Within r2SCAN+rVV10, a suspended 5-cation-layer-thick membrane cut parallel to the (110) plane of polar orthorhombic HfO2 (Pmn2_1) (indexed on a 3.4 × 5.1 × 3.8 Å cell, with 4 H2O taken up on each face per 47 Å² cell) (remark: not checked against measurements) is found to have a surface stress along the cell's 7.23 Å edge (positive if tensile) of -0.22 N/m, a surface stress perpendicular to the cell's 7.23 Å edge (positive if tensile) of -0.57 N/m and a magnitude of the shear surface stress along the cell's 7.23 Å edge of 0.33 N/m.